DFT results

Crystal	Symmetry	Case	Functional	Frequency below which phonons contribute 50% of κ$_{L}$ in 100 nm grains [cm⁻¹]	Frequency below which phonons contribute 90% of κ$_{L}$ in 100 nm grains [cm⁻¹]
In$_{2}$AlVO$_{6}$	R3	600 K	r2SCAN+U	84	245
monticellite (CaMgSiO4)	Pnma	at 300 K	DFT-r2SCAN	108	243
YSc(AsO$_{4}$)$_{2}$	I$\bar{4}$m2	300 K	DFT-r2SCAN	93	242
potassium tetraselenoantimonate (K$_{3}$SbSe$_{4}$)	R3c	300 K	r2SCAN+rVV10	35	114